formula; system; functional; remark; migration barrier for a neighbouring Ta atom jumping into the vacancy [eV]
tantalum vacancy in amorphous Ir45Ta55; mean value over the sites sampled; DFT (r2SCAN); "not checked against measurements; a learned potential made the glass; only 2 sites gave a value; sites were chosen for an easy hop of the host's atom"; 0.55